First-principles data

formula	symmetry	system	functional	remark	result
Pd9AgSn2	P4/mmm	cobalt dopant on a palladium site (CoPd) (site 2 of 4), 1 of 18 replaced	r²SCAN	-	D(E) averaged from about 0.4 eV below to about 0.4 eV above EF 0.670 states/eV per atom; spin polarization near EF -6.37 %; largest on-site spin moment 1.994 Bohr magnetons
L12 NbRu3	Pm-3m	iridium dopant on a niobium site (IrNb), 1 of 8 replaced	PBEsol	-	D(E) averaged from about 0.4 eV below to about 0.4 eV above EF 1.038 states/eV per atom
Sc3Pt3CuGe2	P31m	-	vdW-DF3-opt1	-	D(E) averaged from about 0.4 eV below to about 0.4 eV above EF 0.536 states/eV per atom
Ti2TaZn6	P6/mmm	-	HSE12s	-	D(E) averaged from about 0.4 eV below to about 0.4 eV above EF 0.469 states/eV per atom
VPdNi4	F-43m	Au substituting for Pd, 1 in 4	LDA	-	D(E) averaged from about 0.4 eV below to about 0.4 eV above EF 1.002 states/eV per atom
Hf3TaS7Se	P3m1	neutral hafnium-site vacancy (VHf) (site 3 of 3), supercell size: 36 atoms	r2SCAN-L	-	D(E) averaged from about 0.4 eV below to about 0.4 eV above EF 0.315 states/eV per atom
HfOsP	P31m	neutral osmium-site vacancy (VOs), supercell size: 27 atoms	LDA	-	D(E) averaged from about 0.4 eV below to about 0.4 eV above EF 0.431 states/eV per atom
HfRh6SiP3	P-6	-	TASK	-	D(E) averaged from about 0.4 eV below to about 0.4 eV above EF 0.398 states/eV per atom
Sc2CS	R-3m	-	LDA	-	D(E) averaged from about 0.4 eV below to about 0.4 eV above EF 0.095 states/eV per atom
In3Ga3N4As2	Cm	-	HSE06	-	D(E) averaged from about 0.4 eV below to about 0.4 eV above EF 0.053 states/eV per atom
Pt11In5	P2/m	neutral platinum-site vacancy (VPt) (site 1 of 7), supercell size: 32 atoms	SOGGA11	-	D(E) averaged from about 0.4 eV below to about 0.4 eV above EF 0.425 states/eV per atom
indium bismuthide	P4/nmm	manganese dopant on an indium site (MnIn), 1 of 16 replaced	PBEsol	doubtful: it relaxed to a cell whose proportions differ from the given one's by over 8%	D(E) averaged from about 0.4 eV below to about 0.4 eV above EF 0.385 states/eV per atom; spin polarization near EF 0.06 %; total magnetic moment per cell 4.543 Bohr magnetons; largest on-site spin moment 4.225 Bohr magnetons
MgV4AlC2	P-6m2	germanium dopant on an aluminum site (Ge_Al), 1 of 4 replaced	PBEsol	-	D(E) averaged from about 0.4 eV below to about 0.4 eV above EF 0.636 states/eV per atom
NbWCN	Cm	neutral tungsten-site vacancy (VW) (site 2 of 2), supercell size: 24 atoms	PBEsol	-	D(E) averaged from about 0.4 eV below to about 0.4 eV above EF 0.307 states/eV per atom
PdAu2In	P4/mmm	mercury dopant on a gold site (HgAu), 1 of 16 replaced	r2SCAN+SOC	-	D(E) averaged from about 0.4 eV below to about 0.4 eV above EF 0.393 states/eV per atom
CoAl2	P4/mmm	-	SCAN+rVV10	-	D(E) averaged from about 0.4 eV below to about 0.4 eV above EF 0.412 states/eV per atom
GaAl6P3As4	P-1	neutral P-on-As antisite (next to 5 Al and 1 Ga), 28-atom cell	PBEsol	-	D(E) averaged from about 0.4 eV below to about 0.4 eV above EF 0.360 states/eV per atom
Ag5CuSn2	Fmm2	-	r2SCAN+rVV10	-	D(E) averaged from about 0.4 eV below to about 0.4 eV above EF 0.261 states/eV per atom
CoNiSi4	Pmmn	neutral C interstitial, 24-atom cell	r²SCAN	-	D(E) averaged from about 0.4 eV below to about 0.4 eV above EF 0.213 states/eV per atom
TiMo2Si2C5	P3m1	neutral carbon-site vacancy (VC) (site 1 of 5), supercell size: 40 atoms	r²SCAN	-	D(E) averaged from about 0.4 eV below to about 0.4 eV above EF 0.474 states/eV per atom
TiNbCSn	P-3m1	-	OFR2	-	D(E) averaged from about 0.4 eV below to about 0.4 eV above EF 0.513 states/eV per atom
CsCl-type PdAl	-	tin dopant on a palladium site (SnPd), Sn doping level: 3.12%	HISS	-	D(E) averaged from about 0.4 eV below to about 0.4 eV above EF 0.233 states/eV per atom
NbPd6Zn	P4/mmm	-	r2SCAN+rVV10	-	D(E) averaged from about 0.4 eV below to about 0.4 eV above EF 0.466 states/eV per atom
TaW2Al	Immm	-	vdW-DF2	-	D(E) averaged from about 0.4 eV below to about 0.4 eV above EF 0.922 states/eV per atom
Ca6Au5Cu	Cmmm	neutral Au vacancy (site 3 of 3), 36-atom cell	WC	-	D(E) averaged from about 0.4 eV below to about 0.4 eV above EF 0.637 states/eV per atom
YGa5Al	P4/mmm	neutral Ga-on-Y antisite, 28-atom cell	HISS	-	D(E) averaged from about 0.4 eV below to about 0.4 eV above EF 0.325 states/eV per atom
4Hc-tantalum diselenide	P63mc	iodine dopant on a selenium site (ISe) (site 2 of 4), 1 of 24 replaced	r2SCAN+D3(BJ)	-	D(E) averaged from about 0.4 eV below to about 0.4 eV above EF 0.620 states/eV per atom
YCo2Ga2	I4/mmm	Ta substituting for Y, 1 in 5	HSE06	-	D(E) averaged from about 0.4 eV below to about 0.4 eV above EF 0.358 states/eV per atom
TiMoGa	I4mm	-	r²SCAN	-	D(E) averaged from about 0.4 eV below to about 0.4 eV above EF 0.868 states/eV per atom
MgY2S3	P-3m1	neutral sulfur-site vacancy (VS) (next to 3 Mg and 3 Y), supercell size: 24 atoms	LDA	-	D(E) averaged from about 0.4 eV below to about 0.4 eV above EF 0.283 states/eV per atom
Heusler TaCo2Al	-	nickel dopant on a cobalt site (NiCo), 1 of 16 replaced	HSE06	-	D(E) averaged from about 0.4 eV below to about 0.4 eV above EF 0.143 states/eV per atom; spin polarization near EF 70.09 %; total magnetic moment per cell 17 Bohr magnetons; largest on-site spin moment 1.480 Bohr magnetons
CaGa2Al	Pnma	neutral gallium interstitial (Ga_i), supercell size: 32 atoms	HSE06	-	D(E) averaged from about 0.4 eV below to about 0.4 eV above EF 0.202 states/eV per atom